First-principles data

tetragonal HfTiZnGa (No. 119)
functional: PET-MAD-S 1.6 (machine-learned potential)
elastic stiffness c44: 92.34 GPa
ν (Hill average): 0.268
polycrystalline longitudinal elastic wave velocity v_l: 4.585 km s⁻¹
v_t (polycrystal): 2.580 km s⁻¹
Debye characteristic temperature from elastic data: 335.4 K

MgHg4O5 (I4/m)
functional: SevenNet-l3i5 (machine-learned potential)
elastic stiffness c44: 34.49 GPa
ν (Hill average): 0.369
polycrystalline longitudinal elastic wave velocity v_l: 3.335 km s⁻¹
v_t (polycrystal): 1.521 km s⁻¹
Debye characteristic temperature from elastic data: 209.4 K